Computed values

[r²SCAN] cubic Cs2WO3(TeO3) [#198], (100) surface plane: E_vac − E_VBM = 6.56 eV